Simulation summary

crystal  space group  system  theory  remark  formation enthalpy [eV]
Y3AgGa12  P4/mmm  neutral Y vacancy (site 1 of 2), 32-atom cell, from the pure elements  TM  doubtful: it includes the strain energy of another functional's geometry  3.72
Hf5MnSb2  C2/c  neutral Hf vacancy (15-fold site), 32-atom cell, from the pure elements  SevenNet-l3i5 (machine-learned potential)  -  1.99
Sn<sub>2</sub>Ge<sub>3</sub>  I4<sub>1</sub>  neutral germanium antisite on the tin site, 30-atom supercell, Sn-rich conditions  HSE06  doubtful: it includes the strain energy of another functional's geometry  -0.08
Sn<sub>2</sub>GaZr<sub>5</sub>  C2/c  neutral zirconium vacancy defect (15-fold site), 32-atom simulation cell, with respect to the elemental phases  r²SCAN  -  2.75
L12 Cu<sub>3</sub>Ag  -  neutral silver antisite on the copper site, 32-atom supercell, Ag-rich conditions  PBEsol  -  0.31
elpasolite-type FeLiK<sub>2</sub>F<sub>6</sub>  -  neutral potassium vacancy defect, 30-atom simulation cell, with respect to the elemental phases  HSE06  doubtful: it includes the strain energy of another functional's geometry  6.80
FeMn<sub>3</sub>Nb<sub>4</sub>  Pmmm  neutral hydrogen interstitial defect, 32-atom simulation cell, with respect to the elemental phases  MACE-MPA-0 (machine-learned potential)  -  0.12
Bi<sub>2</sub>YbO<sub>4</sub>Cl  P4/mmm  neutral chlorine interstitial, 32-atom simulation cell, with respect to the elemental phases  r²SCAN  -  1.98